DFT results

## Sc2FeIr5B2 (210) (P4/mbm)
r²SCAN results
γ_surf: 2.61 J/m^2

## Ni5B2 (310) (C2/c), no spin
GGA-PBEsol results
γ_surf: 2.70 J/m^2